r2SCAN run on rock salt neodymium monotelluride finished: shear modulus G = 25 GPa, Young modulus = 65 GPa
r2SCAN run on monoclinic Zr2InTe4 (space group P2/m) finished: shear modulus G = 17 GPa, Young modulus = 42 GPa
r2SCAN+rVV10 run on triclinic GaSiO3 (space group P1) finished: shear modulus G = 24 GPa, Young modulus = 57 GPa
r2SCAN run on monoclinic Mn2Na3SbO6 (space group C2/m) finished: shear modulus G = 57 GPa, Young modulus = 145 GPa